Crystal; System; Functional; Remark; Reaction barrier referenced to the separately adsorbed reactants [eV]
H abstraction from CH3CH2OH* by Me-amd* yielding CH3CH2O* and HMe-amd* on the (111) surface of copper; HMe-amd: N,N'-dimethylacetamidine, Me-amd: N,N'-dimethylacetamidinate; r²SCAN+rVV10//rev-vdW-DF2; "the same calculation in rev-vdW-DF2 missed its lab check; the top lies below the separated reactants or products"; -0.04
reaction of adsorbed SiF with adsorbed H to form adsorbed HF and adsorbed Si on Si-terminated IrSi(011) (indexed with b < a < c); -; rev-vdW-DF2; this method missed its lab check; 1.75
RhCl(CO)2* + O* → RhCl(CO)* + CO2* step on the (211) surface of Rh; -; r²SCAN+rVV10//rev-vdW-DF2; "the same calculation in rev-vdW-DF2 missed its lab check; the saddle is only one stage's, and another may be higher; DFT didn't follow the whole path; the slab's lower magnetic state isn't used"; 1.24
the reaction H2O* + O* → 2 OH* on Co(0001); -; optB88-vdW//rev-vdW-DF2; "the same calculation in rev-vdW-DF2 missed its lab check; a lower minimum lies just before the saddle"; 0.28
cyclo[C(CHCH3)CHCHCHCHCH]* + O* → cyclo[C(CHCH2)CHCHCHCHCH]* + OH* on Ru(10-11); -; RPBE//rev-vdW-DF2; -; 1.44
reaction Ti(N(CH3)2)3(Cp)* + H* → Ti(N(CH3)2)3* + CpH* on Al-terminated γ-TiAl(110); -; rev-vdW-DF2; "this method missed its lab check; the program warned about an electronic state; only an estimate, as no saddle converged"; 1.85
the reaction Al(C2H5)2* + IrCl(CO)3* → Al(C2H5)2Cl* + Ir(CO)3* on Al/Ir-terminated IrAl(110); -; r²SCAN+rVV10//rev-vdW-DF2; "the same calculation in rev-vdW-DF2 missed its lab check; only an estimate, as no saddle converged"; 0.31
CCH2CH2C* + O* → CCH2CHC* + OH* step on the (111) surface of Ir; -; optB88-vdW//rev-vdW-DF2; the same calculation in rev-vdW-DF2 missed its lab check; 1.72
surface step AlH(CH3)2Cl* + RuCl3* → Al(CH3)2Cl* + RuHCl3* on the aluminum-terminated (100) face of RuAl; -; r²SCAN+rVV10//rev-vdW-DF2; "the same calculation in rev-vdW-DF2 missed its lab check; a bond is so stretched that an adsorbate may be little more than its pieces; the barrier may be far too high, as the path may not begin at the reactant's lowest pose"; 0.61
the reaction Ti(N(CH3)2)3(Cp)* + H* → Ti(N(CH3)2)3* + CpH* on N/Ti-terminated TiN(100); -; r²SCAN+rVV10//rev-vdW-DF2; "the same calculation in rev-vdW-DF2 missed its lab check; the path may rise further; a lower path, on which other bonds change too, may exist; only an estimate, as no saddle converged"; 2.07
the reaction TiF* + H* → Ti* + HF* on Al-terminated Al3Ti(110); -; optB88-vdW//rev-vdW-DF2; "the same calculation in rev-vdW-DF2 missed its lab check; a lower minimum lies just before the saddle"; 2.47
H abstraction from HCOOH* by Me-amd* yielding HCOO* and HMe-amd* on the (111) surface of nickel; HMe-amd: N,N'-dimethylacetamidine, Me-amd: N,N'-dimethylacetamidinate; r²SCAN+rVV10//rev-vdW-DF2; the same calculation in rev-vdW-DF2 missed its lab check; 0.39
MoO2(CH3)Cl* + H* → MoO2Cl* + CH4* step on the (111) surface of Mo; -; r²SCAN+rVV10//rev-vdW-DF2; the same calculation in rev-vdW-DF2 missed its lab check; 1.01
elementary step AlH(CH3)2Cl* + Rh(CO)2* → Al(CH3)2Cl* + RhH(CO)2* on Al/Rh-terminated RhAl(110); -; rev-vdW-DF2; "this method missed its lab check; a bond is so stretched that an adsorbate may be little more than its pieces; the saddle has no imaginary mode on a rigid slab; the barrier may be far too high, as the path may not begin at the reactant's lowest pose"; 0.93
Langmuir–Hinshelwood step Co(CH2CHCH2)* + H* → Co* + CH3CHCH2* on the Al/Co-terminated (110) face of CoAl; -; optB88-vdW//rev-vdW-DF2; "the same calculation in rev-vdW-DF2 missed its lab check; the program warned about an electronic state"; 1.49
reaction H2* + I* → HI* + H* on Si-terminated tetragonal MoSi2(112); -; optB88-vdW//rev-vdW-DF2; the same calculation in rev-vdW-DF2 missed its lab check; 0.94
the reaction H2O* + Br* → HBr* + OH* on Mo/N-terminated β-Mo2N(001); -; RPBE//rev-vdW-DF2; "only an estimate, as no saddle converged; the top lies below the separated reactants or products"; 1.22
the reaction Al(CH3)3Cl* + Cu* → Al(CH3)2Cl* + Cu(CH3)* on Al-terminated θ-CuAl2(001); -; r²SCAN+rVV10//rev-vdW-DF2; "the same calculation in rev-vdW-DF2 missed its lab check; the surface itself rearranges; the saddle is only one stage's, and another may be higher; DFT didn't follow the whole path"; 0.38
the reaction WCl* + H* → W* + HCl* on W(110); -; optB88-vdW//rev-vdW-DF2; "the same calculation in rev-vdW-DF2 missed its lab check; only an estimate, as no saddle converged"; 2.36
the reaction CoCl* + H* → Co* + HCl* on Co/Si-terminated CoSi2(110); -; optB88-vdW//rev-vdW-DF2; the same calculation in rev-vdW-DF2 missed its lab check; 0.71
reaction NiH(tmeda)Cl* + H* → Ni(tmeda)Cl* + H2* on Al/Ni-terminated NiAl(110); tmeda: tetramethylethylenediamine; rev-vdW-DF2; "this method missed its lab check; only an estimate, as no saddle converged; further bonds break past the saddle"; 1.09
the reaction Ta(CH3)3Cl2* + AlCl3* → Ta(CH3)3Cl* + AlCl4* on Al-terminated Al3Ta(110); -; optB88-vdW//rev-vdW-DF2; "the same calculation in rev-vdW-DF2 missed its lab check; an adsorbed state has a lower form, perhaps behind a barrier; the barrier may be too low, as DFT didn't follow the whole path"; 0.48
elementary step NbF* + H* → Nb* + HF* on NbSi2(10-12) with Si termination; -; RPBE//rev-vdW-DF2; "only an estimate, as no saddle converged; the top lies below the separated reactants or products"; 2.18